First-principles data

Cl3CuMg in R-3, rhombohedral was studied in PBEsol, where its calculated bandgap equals 2.7 eV.